crystal; case; functional; remark; result
non-crystalline In–Ga–Zn oxide with [In]:[Ga]:[Zn] = 2:2:1; "In atom (bonded to 5 O and 1 H; to 6 O without the defect; 2.00 Å from the defect) at interstitial H (charge -1; as H on metal; nearest metals In at 1.9 Å, In at 2.0 Å, Ga at 2.6 Å, Ga at 3.1 Å and In at 3.1 Å)"; r2SCAN; "not checked against measurements; a learned potential made the glass; usually not the lowest form at this charge; without the cell's charged background, about 0.2 eV higher per unit of positive charge; with the core hole its sign may differ"; "initial-state In 1s binding energy relative to the average for indium in the defect-free film 0.31 eV; initial-state chemical shift of the In 1s XPS binding energy from the same atom's defect-free value 0.32 eV"
reaction C2* → 2 C* on Ru(0001) precovered with 11.8 F per nm²; surface cell area 1.02 nm²; optB88-vdW//rev-vdW-DF2; "the same calculation in rev-vdW-DF2 missed its lab check on clean surfaces' barriers; the layer rearranges into a higher form than its reference, and a lower one may exist; the barrier may be too high, as the path starts above the reactants' lowest state"; E_a from the adsorbed reactant 1.88 eV
the aqueous equilibrium [Fe(H2O)6]³⁺ + I⁻ ⇌ [FeI(H2O)5]²⁺ + H2O; -; ωB97M-V/SMD//B3LYP-D4 with 12 explicit outer waters; "this method missed its lab check; the method's mean absolute error on like measurements is 1.8 log units"; "log K for binding at 25 °C -3.3; ΔG° of reaction at 25 °C 18.6 kJ/mol"
vacuum-separated HfO2 (001) slab containing 2 cation layers and constructed from the monoclinic structure (space group P21/c); adsorbate-free; one-shot HSE06 on r²SCAN+rVV10 orbitals and geometries; "not checked against measurements; it may have no barrier to the lower form; only metastable"; "E_surf (mean of both faces) 1.86 J m-2; ΔE vs. bulk monoclinic (P21/c) 1531.3 meV per cation"
amorphous InGaZnO4 of low density (4.75 g/cm³); "In atom (bonded to 5 O; 3.94 Å from the defect) at interstitial H (charge +1; as a hydroxyl; nearest metals Zn at 2.4 Å, Ga at 2.5 Å, Ga at 2.6 Å, In at 2.8 Å and In at 3.0 Å)"; r2SCAN; "not checked against measurements; a learned potential made the glass; includes a lasting rearrangement of the glass; without the cell's charged background, about 0.2 eV higher per unit of positive charge; with the core hole its sign may differ"; "initial-state In 1s binding energy relative to the average for indium in the defect-free film 0.28 eV; initial-state chemical shift of the In 1s XPS binding energy from the same atom's defect-free value 0.14 eV"
clean W(110); "C atom (in C4H12N2Sn; bonded to 3 H and N; one of 4 alike) of reacted Sn(NMe2)4 (split into C4H12N2Sn (on W) and 2 × C2H6N (on W)), at a coverage of 0.88/nm²"; RPBE ΔSCF on r²SCAN+rVV10 geometries; "its lab check passed, but had no case like this; other products may be lower; the hole is probably overscreened in this small cell; a charge-transfer final state, so the main line may lie higher"; C 1s core-level binding energy (CLBE, Fermi-level reference, aligned to one measured peak) 286.13 eV
reaction W(N(CH3)2)* → W* + N(CH3)2* on Si-terminated tetragonal WSi2(112); -; harmonic transition-state theory on RPBE//rev-vdW-DF2; "the saddle has no imaginary mode on a rigid slab; the barrier may be too low, as DFT didn't follow the whole path"; "log10 k_fwd (s⁻¹) at 200 °C -5.6; log10 k_fwd (s⁻¹) at 300 °C -2.7; log10 k_fwd (s⁻¹) at 400 °C -0.6; log10 of the reverse rate coefficient in s⁻¹ per surface site at 300 °C, for unit coverages of the reacting species 4.3"
a 6-atom Cu cluster on monolayer 1T-PtSe2; lowest form found, unreacted with the surface; rev-vdW-DF2; the same calculation in r2SCAN+rVV10 missed its lab check; "binding energy per atom relative to isolated adatoms (positive = bound) 0.61 eV; E_(N−1) + E_1 − E_N (adsorbed clusters and isolated adatom) 1.08 eV; formation energy per atom relative to the bulk metal 1.17 eV; cluster binding energy per atom with respect to atoms in vacuum (> 0 if bound) 2.43 eV; fragmentation energy, N → 4 + 2 atoms, both fragments adsorbed 1.75 eV"
atomic O adsorbed on β-Si3N4(0001) with 6.0 Si-H and 6.0 NH per nm²; coverage 0.67 per nm², reacted: OH (with H from the surface, on Si); r²SCAN+rVV10; "not checked against measurements; other products may be lower"; reactive adsorption energy from the gas (negative if exothermic) -6.53 eV
gaseous Fe(allyl)⁺; triplet, cation of: (allyl)iron; ωB97X-D3(BJ); a ground state's spin is unsure; energy of zero-point vibrations 1.903 eV
dissociative attachment of a free electron to InOBr (gas phase, products InBr⁻ and O); -; r²SCAN-D4//ωB97X-D3(BJ); not checked against measurements; thermochemical onset at 0 K 1.78 eV
gas-phase dissociation c-C4F7⁺ → C4F6⁺ (SMILES FC1(F)[C]C(F)(F)C1(F)F) (rearranged) + F; parent molecule: heptafluorocyclobutyl radical; ωB97M-V//ωB97X-D3(BJ); not checked against measurements; D(0 K) 2.10 eV